Computed values

formula  symmetry  theory  result
AuRhSnSe3  Cmcm  DFT-r2SCAN  reflectivity (450 nm) 44 %; reflectivity (550 nm) 43 %; reflectivity (633 nm) 47 %; reflectivity (650 nm) 48 %
trigonal RbYPuCl6  P-31c  r2SCAN+rVV10 shifted to the HSE06 gap  RI (long-wavelength limit) 1.83; high-frequency dielectric constant ε∞ 3.35; refractive index at 589 nm 1.51; birefringence Δn at long wavelengths 0.208; birefringence at 589 nm 0.146; direct absorption edge (α = 1 μm⁻¹) 1.83 eV
Sr2Sb  P4/nmm  r2SCAN+rVV10  separation of the two highest valence bands in the VBM spin channel 0.74 eV
tetragonal Y3AuIn2  P4/mmm  DFT-r2SCAN  ε″ (interband, 0.5 eV) 33; ε″ (interband, 0.75 eV) 28; ε″ (interband, 1 eV) 27; ε″ (interband, 1.25 eV) 23; ε″ (interband, 1.5 eV) 27; ε″ (interband, 2 eV) 19
Hf3Ti3CoTe2  P-62m  DFT-r2SCAN  ρ × λ (worst axis) 87.6 ×10⁻¹⁶ Ω m²
tetragonal Ce2Ir2Pb  P4/mbm  DFT-r2SCAN  spectral extent of optical hyperbolicity 0.00 eV; interband ε2 averaged over 800–2500 nm 42
V4Ru5Pd  P4/mmm  DFT-r2SCAN  DOS at EF 0.81 per eV per atom
tetragonal Rb2CuCl2F2  I4/mmm  r2SCAN+U  V/N 21.6 Å3/atom